Simulation summary

Q: What does PBE+D3(BJ) give for Te-site Cl (site 2 of 2) in trigonal W3MoSe6Te2 (#156) (1 out of 8) (remark: doubtful)?
A: The net magnetic moment of the simulation cell (spin only) is 0.100 μB and the highest spin moment of any atom is 0.017 μB.